First-principles data

crystal	symmetry	case	method	computed energy band gap [eV]
cubic Cl6Fr2Ta	Fm-3m, cubic	-	HSE06	0.00
tetragonal GaI4Na3	I4/mmm, tetragonal	(100) surface, film 9.6 angstroms in thickness	GGA-PBEsol	2.27
orthorhombic Ag2S3Si	Cmc21, orthorhombic	(100) surface, film 5.7 angstroms in thickness	HSE06	3.15
Sc5HfZn6	Cmmm	-	mBEEF	0.00
monoclinic Ag2BaSe2SiTe2	C2, monoclinic	-	HISS	1.46
TaFeB4	P6/mmm	-	r²SCAN	0.00
ZrMoN2	Pnma	(010) surface, 4.5 Å film	GGA-PBEsol	0.00
monoclinic Cl5Cs2Tl3	C2/m, monoclinic	(100) surface, film 6.7 angstroms in thickness	HISS	4.53